DFT results

Calculations on VSTe (P3̄m1) with PBE yield a net spin moment of 0.20 μ_B/atom.
With PBEsol, we obtain for orthorhombic Ca₂Si (-3% axial strain in the [010] direction) a lowest optical phonon frequency at Γ (imaginary shown as negative) of 93.17 cm⁻¹.